Simulation summary

When 2H-vanadium(IV) telluride (No. 194) is calculated with r²SCAN+rVV10, the density is 6.472 g/cm³, the mean distance to the nearest neighbour is 2.709 Å, the lattice constant a is 3.608 Å, the lattice constant c is 13.93 Å and the mean distance from the V site to its 6 nearest neighbours is 2.709 Å.
We ran r²SCAN on Y4Ru3Pd (No. 123) and found that its density is 7.984 g/cm³, its mean distance to the nearest neighbour is 2.947 Å, its lattice constant a is 4.830 Å, its lattice constant c is 6.824 Å and its mean distance from the Ru site to its 8 nearest neighbours is 2.950 Å.
When Pb5C2Ge3 (Cm) is calculated with r²SCAN, the density is 8.140 g/cm³, the mean distance to the nearest neighbour is 2.443 Å, the lattice constant a is 14.02 Å, the lattice constant b is 4.142 Å, the lattice constant c is 10.28 Å and the β of the conventional cell is 119.2 °.
We ran r²SCAN on Ca3La3Rh3Pd2Pt (No. 5) and found that its density is 7.421 g/cm³, its mean distance to the nearest neighbour is 2.865 Å, its lattice constant a is 9.272 Å, its lattice constant b is 11.23 Å, its lattice constant c is 5.772 Å and its β of the conventional cell is 111.0 °.
When Rh3Pd2PtO6 (C2/m) is calculated with r²SCAN, the density is 9.387 g/cm³, the mean distance to the nearest neighbour is 2.003 Å, the lattice constant a is 5.238 Å, the lattice constant b is 9.074 Å, the lattice constant c is 6.296 Å and the β of the conventional cell is 106.1 °.
We ran r²SCAN on LiZn2GaS4 (I-42m) and found that its density is 3.544 g/cm³, its mean distance to the nearest neighbour is 2.310 Å, its lattice constant a is 5.451 Å, its lattice constant c is 10.59 Å and its mean distance from the S site to its 4 nearest neighbours is 2.338 Å.
We ran r²SCAN on antiperovskite Mg3NSb and found that its density is 4.228 g/cm³, its mean distance to the nearest neighbour is 2.352 Å, its lattice constant a is 4.344 Å and its mean distance from the Sb site to its 12 nearest neighbours is 3.072 Å.
When Zr4N3 (No. 65) is calculated with r²SCAN, the density is 6.975 g/cm³, the mean distance to the nearest neighbour is 2.263 Å, the lattice constant a is 6.475 Å, the lattice constant b is 9.164 Å, the lattice constant c is 3.265 Å and the mean distance from the Zr site to its first shell of neighbours is 2.282 Å.
We ran PBEsol on MgZnO2 (No. 15) and found that its density is 4.762 g/cm³, its mean distance to the nearest neighbour is 1.888 Å, its lattice constant a is 11.16 Å, its lattice constant b is 3.038 Å, its lattice constant c is 5.387 Å and its β of the conventional cell is 111.7 °.
We ran HSE06 on Na2CuTaS4 (No. 121) and found that its density is 3.561 g/cm³, its mean distance to the nearest neighbour is 2.409 Å, its lattice constant a is 5.533 Å, its lattice constant c is 12.76 Å and its mean distance from the Ta site to its 4 nearest neighbours is 2.282 Å.
We ran r²SCAN on Ru8Ga (No. 139) and found that its density is 11.85 g/cm³, its mean distance to the nearest neighbour is 2.599 Å, its lattice constant a is 8.066 Å, its lattice constant c is 3.785 Å and its mean distance from the Ru site to its 12 nearest neighbours is 2.679 Å.
When Hg4Br5ClI2 (No. 42) is calculated with r²SCAN+D3(BJ), the density is 6.029 g/cm³, the mean distance to the nearest neighbour is 2.652 Å, the lattice constant a is 8.448 Å, the lattice constant b is 8.657 Å, the lattice constant c is 22.46 Å and the mean distance from Br to its 2 nearest neighbours is 2.656 Å.
When InBAl6N8 (No. 156) is calculated with r²SCAN, the density is 3.960 g/cm³, the mean distance to the nearest neighbour is 1.840 Å, the lattice constant a is 3.101 Å, the lattice constant c is 20.12 Å and the mean distance from the B site to its 4 nearest neighbours is 1.769 Å.
We ran r²SCAN on SnHg5Se5Te (No. 156) and found that its density is 9.125 g/cm³, its mean distance to the nearest neighbour is 2.868 Å, its lattice constant a is 4.129 Å, its lattice constant c is 20.26 Å and its mean distance from the Hg site to its first shell of neighbours is 2.924 Å.
When YCuRh2C (No. 123) is calculated with r²SCAN, the density is 8.678 g/cm³, the mean distance to the nearest neighbour is 2.232 Å, the lattice constant a is 4.172 Å, the lattice constant c is 4.071 Å and the mean distance from the Cu site to its 2 nearest neighbours is 2.036 Å.
We ran r²SCAN on Al3GaP2N2 (No. 139) and found that its density is 3.942 g/cm³, its mean distance to the nearest neighbour is 2.295 Å, its lattice constant a is 4.639 Å, its lattice constant c is 9.420 Å, its mean distance from Ga to its 6 nearest neighbours is 2.365 Å and its mean distance from Al to its 6 nearest neighbours is 2.321 Å.